PBEsol run on CsAu (Pm-3m), -2.4% uniaxial strain along [001] finished: calculated minimum vertical band gap = 1.255 eV